Calculated properties

We ran r2SCAN on r2SCAN+rVV10 geometries on a surface Hf atom (bonded to 6 O, and to Cl of the adsorbate; 1.6 Å below the adsorbate-free surface's top heavy atom; one of 2 alike) beside the adsorbed product of the step O-H* + Si(nPr)Cl3 → O-Si(nPr)Cl2* + HCl on hydroxylated monoclinic HfO2(-111), with 2.3 terminal OH and 2.3 bridging OH per nm² (coverage 0.76 per nm²) (remark: the product may have lower forms) and found that its net Bader charge of the hafnium atom in the ground state is 2.64 e and its Bader charge on core-ionised Hf, counting the hole's positive charge is 2.77 e.